DFT results

At the RPBE on r2SCAN geometries level, one impact of a neutral 5 eV O atom on rearranged form of amorphous SiO2 with F (incident along the normal, on a line that passes 0.56 Å from F 1.4 Å below the top and 0.92 Å from Si 2.3 Å below the top, slab at 0 K) (remark: not checked against measurements; one trajectory, not a mean; a learned potential made the glass) shows a net energy change after the O impact: relaxed slab with the O plus whatever left it at rest, minus pristine slab plus free O of -0.24 eV.

At the r2SCAN meta-GGA level, one impact of a neutral 35 eV Ar atom on Si(100)-(2×1), with one Br on each dimer atom (incident along the normal, aimed at a point 0.1 Å from the highest atom, which is Br, on a line that passes 0.10 Å from Br 2.1 Å above the top and 0.70 Å from Si at the top, slab at 0 K) (remark: not checked against measurements; one trajectory, not a mean) shows a permanent energy change of the relaxed substrate and any sputtered or scattered species at rest, referenced to the unbombarded substrate and free projectile of 1.66 eV.